1. ZrPd3Ge4 in Pm: MACE-MPA-0 (machine-learned potential) (remark: doubtful: it relaxed to a cell whose proportions differ from the given one's by over 8%) Voigt–Reuss–Hill shear modulus 24.16 GPa, Hill Young's modulus EH 67.43 GPa, Hill-averaged Poisson ratio 0.396, longitudinal sound speed in the polycrystalline material 4.111 km s⁻¹, polycrystalline transverse sound velocity 1.709 km s⁻¹, Debye temperature ΘD from the average sound velocity 221.3 K